Formula & Symmetry & Theory & Remark & Result & experimental value \\
\hline
C8H10N2O7S & No. 2 & HSE & - & calculated least direct gap 4.17 eV; calculated band gap with spin-orbit coupling 4.17 eV & - \\
cesium magnesium hexacyanoferrate(II) & No. 225 & HSE & - & calculated least direct gap 6.03 eV; calculated band gap with spin-orbit coupling 5.77 eV & - \\
FeLi2O3 & No. 5 & HSE & - & calculated least direct gap 2.20 eV & - \\
AcNaPb2S4 & No. 139 & HSE & - & calculated least direct gap 1.34 eV; calculated band gap with spin-orbit coupling 0.60 eV; calculated least direct gap with spin-orbit coupling 0.60 eV & - \\
CsScGe2Br8 & P-3 & HSE & - & calculated least direct gap 3.59 eV; calculated band gap with spin-orbit coupling 3.42 eV & - \\
CaGe7N10 & No. 7 & HSE & - & calculated least direct gap 3.75 eV; calculated band gap with spin-orbit coupling 3.66 eV & - \\
BBO & No. 60 & HSE & - & calculated least direct gap 6.51 eV; calculated band gap with spin-orbit coupling 6.46 eV & BaB2O4 (β, R3c): band gap = 6.2 eV \\
C18H14N2O & C2/c & HSE & - & calculated least direct gap 2.65 eV; calculated band gap with spin-orbit coupling 2.63 eV & - \\
C5H8O3 & No. 15 & HSE & - & calculated least direct gap 7.98 eV; calculated band gap with spin-orbit coupling 7.98 eV & - \\
gadolinium bromotungstate & No. 2 & HSE & - & calculated least direct gap 3.96 eV; calculated band gap with spin-orbit coupling 3.62 eV & - \\
Cl2Gd2O7Ta2 & No. 12 & HSE & - & calculated least direct gap 4.70 eV; calculated band gap with spin-orbit coupling 4.60 eV & - \\
BaCuErSeTe2 & No. 63 & r2SCAN+rVV10 & 4f levels left out & calculated least direct gap 1.23 eV; calculated band gap with spin-orbit coupling 0.64 eV; calculated least direct gap with spin-orbit coupling 1.10 eV & - \\
AcMgO6Pu & No. 149 & HSE & - & calculated least direct gap 2.94 eV & - \\
BrI2Ru & No. 38 & HSE & - & calculated least direct gap 0.88 eV; calculated band gap with spin-orbit coupling 0.81 eV; calculated least direct gap with spin-orbit coupling 0.81 eV & - \\
pyrochlore Lu2O7V2 & - & HSE & - & calculated least direct gap 2.48 eV & - \\
Fe2K6O5 & No. 8 & HSE & - & calculated least direct gap 2.85 eV & - \\
FrAm(SO4)2 & P-1 & HSE & - & calculated least direct gap 3.41 eV & - \\
LaAuSn & F-43m & HSE & - & calculated least direct gap 0.85 eV; calculated band gap with spin-orbit coupling 0.16 eV; calculated least direct gap with spin-orbit coupling 0.65 eV & - \\
C16H16BrF3O2 & No. 4 & HSE & - & calculated least direct gap 4.11 eV; calculated band gap with spin-orbit coupling 4.08 eV & - \\
As2InK3O8 & No. 12 & HSE & - & calculated least direct gap 4.94 eV; calculated band gap with spin-orbit coupling 4.62 eV & - \\
Cl6CrNaSc & No. 15 & HSE & - & calculated least direct gap 3.18 eV & - \\
Pb2CoTeO6 & R-3 & HSE & - & calculated least direct gap 3.51 eV; calculated band gap with spin-orbit coupling 3.36 eV & - \\
AgK3P2Rb2 & No. 194 & HSE & - & calculated least direct gap 1.21 eV; calculated band gap with spin-orbit coupling 1.00 eV & - \\
MgO6PbTe & No. 163 & r²SCAN & - & calculated least direct gap 0.84 eV; calculated band gap with spin-orbit coupling 0.72 eV & - \\